NaInS2(10-14) (R-3m) covered by Au(111) (Fm-3m) by r2SCAN+rVV10 -> shortest interatomic distance across the interface 2.66 angstrom, interface dipole barrier 1.09 eV
ZnSe(100) (F-43m) covered by TbMg(100) (Pm-3m) by r2SCAN+rVV10 -> shortest interatomic distance across the interface 2.62 angstrom, interface dipole barrier -2.74 eV
Sr2GeSe4(010) (Ama2) covered by Ni2Ge(001) (Pnma) by r2SCAN+rVV10 -> shortest interatomic distance across the interface 2.22 angstrom, interface dipole barrier 1.56 eV
P6222 NbGe2(0001) on Fddd RuGa2(010) by r2SCAN+rVV10 -> shortest interatomic distance across the interface 2.43 angstrom, interface dipole barrier -0.624 eV
BeO2H2(101) (P212121) covered by TiSi2(001) (Fddd) by r2SCAN+rVV10 -> shortest interatomic distance across the interface 2.06 angstrom, interface dipole barrier 1.24 eV
SiO2(01-11) (P3221) covered by CdS(11-20) (P63mc) by r2SCAN+rVV10 -> shortest interatomic distance across the interface 2.08 angstrom
TiS2(0001) (P-3m1) covered by SrMg(111) (Pm-3m) by r2SCAN+rVV10 -> shortest interatomic distance across the interface 2.49 angstrom, interface dipole barrier -2.92 eV
Mn2Au(110) (I4/mmm) covered by Ti(10-10) (P63/mmc) by r2SCAN+rVV10 -> shortest interatomic distance across the interface 2.70 angstrom
LiCoO2(10-14) (R-3m) covered by YZn(100) (Pm-3m) by r2SCAN+rVV10 -> shortest interatomic distance across the interface 2.18 angstrom, interface dipole barrier -0.411 eV
Ca2V2O7(101) (P-1) covered by W(100) (Pm-3n) by r2SCAN+rVV10 -> shortest interatomic distance across the interface 1.92 angstrom, interface dipole barrier 1.53 eV
GeO2(10-11) (P3121) covered by In6S7(001) (P21/m) by r2SCAN+rVV10 -> shortest interatomic distance across the interface 2.09 angstrom
P-6m2 MoC(10-11) on P42/n Ag4SiO4(101) by r2SCAN+rVV10 -> shortest interatomic distance across the interface 2.01 angstrom, interface dipole barrier -1.25 eV
InSe(0001) (P63/mmc) covered by MoO2(001) (P42/mnm) by r2SCAN+rVV10 -> shortest interatomic distance across the interface 2.72 angstrom, interface dipole barrier -0.262 eV
Fm-3m Rh2P(110) on P-43m Cu3TaSe4(110) by r2SCAN+rVV10 -> shortest interatomic distance across the interface 2.26 angstrom, interface dipole barrier 0.480 eV
P63/mmc Ru(10-10) on R-3m NaYS2(10-14), fit 2 by r2SCAN+rVV10 -> shortest interatomic distance across the interface 2.45 angstrom, interface dipole barrier 1.65 eV
SrSb2O6(10-11) (P-31m) covered by Au(111) (Fm-3m) by r2SCAN+rVV10 -> shortest interatomic distance across the interface 2.24 angstrom, interface dipole barrier -0.263 eV